A freestanding sheet of bismuth(III) sulfide (bilayer, one layer rotated by 180°, S directly above Bi) was studied in rev-vdW-DF2, where its calculated direct band gap equals 0.782 eV.

Within DFT (PBEsol), tetragonal ordered CdSe<sub>0.5</sub>Te<sub>0.5</sub> [P-4m2] is found to have a lattice constant a of 4.444 angstrom, a c-axis length of 6.249 angstrom, a ρ<sub>calc</sub> of 5.805 g/cm^3, an average nearest-neighbor distance of 2.687 angstrom and an average distance between Cd and its 4 nearest neighbours of 2.717 angstrom.